Formula	Space group	System	Functional	Remark	Result
non-crystalline In-Zn oxide of metal composition In:Zn = 1:3	-	O atom (neighbours Zn at 1.86 Å (which has 3 O), Zn at 1.95 Å (4 O), Zn at 2.02 Å (4 O), Zn at 2.12 Å (5 O); 2.69 Å from the defect) at an O vacancy (charge +2; the missing O was bonded to 1 In and 3 Zn; nearest metals Zn at 2.2 Å, Zn at 2.4 Å, Zn at 2.4 Å, In at 2.6 Å and Zn at 3.1 Å), convolved with a 1 eV broadening function, energies calibrated on the observed peak of ZnO	LAK with a full core hole on r2SCAN geometries	such values missed their lab check; a learned potential made the glass	onset of the O K-edge absorption (where the cross-section reaches 0.25 Mb) 531.21 eV; centroid of the O K-edge absorption (over 528 to 548 eV) 539.08 eV; peak energy of the O K-edge absorption (1st of 5 peaks) 534.2 eV; peak energy of the O K-edge absorption (2nd of 5 peaks) 537.8 eV; peak energy of the O K-edge absorption (3rd of 5 peaks) 540.7 eV; peak energy of the O K-edge absorption (4th of 5 peaks) 543.3 eV
amorphous InGaZnO₄ with a surface OH density of 6.9 nm⁻²	-	surface In atom (bonded to 4 O; 1.2 Å below the adsorbate-free surface's top heavy atom) beside the adsorbed product of the step O-H* + O-ZnEt* → (O)2Zn* + C2H6 (earlier: ZnEt2 binds at O-H and loses Et as C2H6), adsorbate coverage of 0.86 per nm²	r2SCAN ΔSCF on r2SCAN+rVV10 geometries	its lab check passed, but had no case like this; one small patch, and a learned potential made the glass; the surface is metastable, as it has a lower form; the product may have lower forms	core-level In 3d5/2 binding-energy shift (relative to the substrate's own line) 0.69 eV; initial-state part of the In 3d5/2 shift (relative to the substrate's own line) 0.45 eV; final-state (screening) part of the In 3d5/2 shift (relative to the substrate's own line) 0.24 eV
the gas-phase silylation Nb(N(CH3)2)5 + Si2H6 → Nb(N(CH3)2)4(SiH3) + SiH3N(CH3)2	-	-	transition-state theory with Eckart tunneling on ωB97M-V//ωB97X-D3(BJ)	not checked against measurements	log10 of the rate constant in cm³ molecule⁻¹ s⁻¹ (100 °C, high-pressure limit) -32.5; log10 of the rate constant in cm³ molecule⁻¹ s⁻¹ (200 °C, high-pressure limit) -29.2; log10 of the rate constant in cm³ molecule⁻¹ s⁻¹ (300 °C, high-pressure limit) -27.0; log10 of the rate constant in cm³ molecule⁻¹ s⁻¹ (400 °C, high-pressure limit) -25.5
MgO	Fm-3m	C on O's site, neutral, 2 unpaired electrons	r2SCAN + T-matrix	not checked against measurements; leaves out scattering by the defect's spin or reorientation; the change in the bonds probably reaches beyond the atoms calculated	lowest resonant phonon-scattering frequency (sharp or broad, from the scattering phase shifts) 14 THz
amorphous InGaZnO_x (In/Ga/Zn molar ratio 1/3/2)	-	Ga atom (bonded to 4 O; 2.64 Å from the defect) at an O vacancy (charge +2; the missing O was bonded to 2 Ga and 1 Zn; nearest metals Ga at 1.9 Å, Zn at 2.1 Å, Ga at 2.6 Å, Ga at 3.2 Å and Zn at 3.3 Å)	DFT (r2SCAN)	such values missed their lab check; a learned potential made the glass	quadrupole coupling C_Q of ⁷¹Ga -14.8 MHz; field-gradient asymmetry η 0.63
gaseous GeCl2(NH2)	-	name: amidodichlorogermanium	binary-encounter-Bethe (BEB) theory on G0W0 levels//ωB97X-D3(BJ)	not checked against measurements	electron-impact ionization rate coefficient (Maxwellian electrons, kT = 2 eV) 3.4e-16 m³/s; electron-impact ionization rate coefficient (Maxwellian electrons, kT = 3 eV) 2.9e-15 m³/s; electron-impact ionization rate coefficient (Maxwellian electrons, kT = 5 eV) 1.9e-14 m³/s; electron-impact ionization rate coefficient (Maxwellian electrons, kT = 10 eV) 9.6e-14 m³/s
bare Mo(110) substrate	-	ordered monolayer of the alcohol C4H10O (R-OH → RO* + ½ H2, R = butyl), 4.77 molecules per square nanometre, with 1 in the computational cell	BEEF-vdW on rev-vdW-DF2 geometries	this kind of calculation missed its lab check; such changes were mostly too negative	change in work function on coating -2.01 eV
β-phase Si₃N₄ (0001) surface with areal densities of 6.0 NH₂/nm² and 6.0 NH/nm²	-	band of the skeletal bend at Mo bonded to four N (mixed with the skeletal bend at N bonded to two C and Mo; 2 modes per cell) at the reacting site after the step N-H* + Mo(NtBu)2(NMe2)2 → N-Mo(NtBu)2(NMe2)* + HNMe2, simulation cell of 1.5 nm²	r2SCAN+rVV10	the product may have lower forms; less sure, as it couples to atoms that were held	share of the named motion in the band 29 %
wurtzite aluminium nitride	-	Zn-for-Al substitution (Zn(Al)), q = 0, S = 1/2, approximately C_3v symmetry	hybrid DFT (HSE06)	-	net spin on all the Al atoms 0.00 electrons; net spin on all the N atoms 0.95 electrons; net spin on all the Zn atoms 0.05 electrons
non-crystalline In-Ga oxide of metal composition In:Ga = 2:1	-	O atom (bonded to 2 In and 1 Ga; 2.80 Å from the defect) at an O vacancy holding two H (charge 0; as two H on metals; the missing O was bonded to 2 In and 1 Ga; nearest metals Ga at 1.9 Å, In at 2.0 Å, In at 2.1 Å, In at 3.4 Å and In at 3.8 Å)	LAK on r2SCAN geometries	such values missed their lab check; a learned potential made the glass; the structure isn't a minimum in HSE06; includes a lasting rearrangement of the glass	quadrupole coupling C_Q of ¹⁷O 4.61 MHz
the reaction RhCp(CO)2* → Rh(cyclo[CCHCHCHCH])(CO)2* + H* on Rh(211) precovered with 1.7 (Cp) per nm²	-	1.78 nm² cell	r2SCAN+rVV10//rev-vdW-DF2	the same calculation in rev-vdW-DF2 missed its lab check on clean surfaces' barriers; the layer rearranges into a higher form than its reference, and a lower one may exist; an adsorbate's ring lies on the surface, and has nearly left its metal; the search may have missed a lower arrangement of the layer; the barrier may be too low, as DFT didn't follow the whole path; DFT didn't follow the whole path; the saddle is mainly another motion than the bond's breaking; the slab's lower magnetic state isn't used	activation barrier from the adsorbed reactant 0.63 eV
bare wurtzite ZnO(10-10)	-	ordered monolayer of the carboxylic acid C7HF5O2 (R-COOH → RCOO* + H*, R = pentafluorophenyl, H* on a surface anion), 3.98 molecules per square nanometre, with 2 in the computational cell	r2SCAN+rVV10 on rev-vdW-DF2 geometries	not checked against measurements	reaction energy per molecule (from the uncoated surface and the gas, negative if favourable) -2.79 eV
reaction [Pt(NO₃)(H₂O)₃]⁺(aq) ⇌ [Pt(NO₃)(OH)(H₂O)₂](aq) + H⁺(aq)	-	ligand, in any protonation state: nitrate	ωB97M-V/C-PCM//B3LYP-D4 with no outer waters and a literature proton hydration energy	the same calculation in ωB97M-V/SMD missed its lab check	pKa at 25 °C -4.7
bare Ge(111), with adatoms and rest atoms (2×2)	-	recoil ejection of Ge from the surface, outward normal recoil of the highest atom, an Ge with 4 Ge-Ge surface bonds, cell area 1.66 nm², 0 K	r2SCAN molecular dynamics	this method missed its lab check on differences between elements' cohesive energies	threshold recoil energy 5.69 eV; ratio of the threshold recoil energy to the frozen-atom removal energy 1.16
hafnium zirconate	Pc	complex of a Ga-for-Hf substitution and an Y-for-Hf substitution (Ga(Hf)–Y(Hf)), polar orthorhombic phase, Hf and Zr in alternate (001) planes, charge -1, spin 1/2, about C1 symmetry, nucleus: O with 1 Ga at 1.95 Å, 1 Zr at 2.27 Å and 1 Y at 2.52 Å, with the most spin	r2SCAN on HSE06 geometries	a lower, rearranged state exists; in a test radical the isotropic part was over 25% off the all-electron value	isotropic ¹⁷O hyperfine coupling a -83.3 MHz; axial ¹⁷O hyperfine coupling b (A∥ = a + 2b) -95.9 MHz
non-crystalline Ga-Zn oxide of metal composition Ga:Zn = 2:1	-	O atom (neighbours Ga at 1.88 Å (which has 4 O), Zn at 2.01 Å (4 O), Zn at 2.03 Å (4 O), Zn at 2.03 Å (4 O)), defect-free quenched configuration #4, spectral broadening 1 eV, measured ZnO peak used as the energy calibration standard	r2SCAN with half a core hole	not checked against measurements; a learned potential made the glass	peak cross-section of the O K-edge absorption (1st of 3 peaks) 1.59 Mb; peak cross-section of the O K-edge absorption (2nd of 3 peaks) 0.98 Mb; peak cross-section of the O K-edge absorption (3rd of 3 peaks) 0.43 Mb
rutile GeO2	P42/mnm	Hg on Ge's site, charge -1, spin 1/2, about D2h symmetry, nucleus: Ge with 6 O at 1.83 to 1.94 Å, 2.93 Å from the atom with the most spin, mean of 2 alike	PBEsol on HSE06 geometries	the isotropic part lacks core polarization	isotropic ⁷³Ge hyperfine coupling a 6.68 MHz; axial ⁷³Ge hyperfine coupling b (A∥ = a + 2b) -0.25 MHz
the reaction CH3CHCH2* → CH2CHCH2* + H* on Si-terminated PtSi(011) (axes b < a < c) precovered with 12.7 Pt per nm²	-	1.58 nm² cell	r2SCAN+rVV10//rev-vdW-DF2	the same calculation in rev-vdW-DF2 missed its lab check on clean surfaces' barriers; the layer has a lower arrangement that the search missed; the surface itself rearranges; counts from the reactant's rearranged layer; the layer is metastable	energy of the transition state relative to the gas-phase reactant -0.86 eV
ZnCu	Pm-3m	shear plane (110), shear direction [1-11], remaining stresses zero	RPBE	so low a stress is rough, and there may be a later peak	true shear stress (at 5.2% shear strain) 0.37 GPa; true shear stress (at 7% shear strain) 0.26 GPa
Mo at the Ir(111)/TiN(111) coincidence interface with N-terminated TiN	-	area per solute 1.02 nm², supercell with 16:13 surface cells, rotation angle 13.9°, in-plane strains in TiN of 0.8% and 0.8%	DFT (PBEsol)	the same calculation in r2SCAN missed its lab check; an idealized interface, with no sites tried inside the TiN	Rice-Wang change in the work of separation per solute atom (negative if embrittling) (solute on the Ir fracture surface) 0.14 eV
the reactant complex of the gas-phase protolysis W(OH)3Cl2 + H2O → W(OH)4Cl + HCl	-	doublet	ωB97M-V//ωB97X-D3(BJ)	not checked against measurements; strong spin-orbit coupling is left out	enthalpy at 298 K relative to the separated reactants -62.3 kJ/mol
Ag on N's site in free-standing monolayer h-BN	-	-	r2SCAN+rVV10	the conduction band edge is a weakly bound state; such values missed their lab check	transition level below conduction band (+2/+1) 6.35 eV; transition level below conduction band (+1/0) 4.19 eV; transition level below conduction band (0/-1) 0.64 eV
S diffusion along the coincidence interface of Cu(111) with O-terminated α-quartz SiO₂(0001)	-	4:1 lattice match, 0° rotation, strains of 2.8% and 2.8% in SiO₂	DFT (PBEsol)	the same calculation in r2SCAN missed its lab check; an idealized interface	segregation energy from its most stable site in bulk Cu (negative if bound) -1.21 eV
zinc-blende GaAs	F-43m	Ga on As's site next to Si on As's site, in its lowest form at each charge	hybrid DFT (HSE06)	the spin is unsure; a charge isn't stable at this strain	change in formation energy at -2% biaxial strain in the (001) plane in the most favourable orientation (charge +1, Fermi level at the valence band top) 43 meV; change in formation energy at +2% biaxial strain in the (001) plane in the most favourable orientation (charge +1, Fermi level at the valence band top) -21 meV